Na2MnOF4 (Cmc21)
functional: PBE+U
V/N: 14 A^3/atom

Co₃Ru₂Si₁₀ (I4/mmm, tetragonal)
functional: PBEsol
V/N: 13 A^3/atom

Ge7Si (C2/m), +0.5% biaxial strain in the (001) plane
functional: PET-OMAD-S (machine-learned potential)
V/N: 23 A^3/atom

Zn₂SeTe (P3m1, trigonal), -0.5% biaxial strain parallel to (11-20)
functional: PET-MAD-S 1.6 (machine-learned potential)
V/N: 25 A^3/atom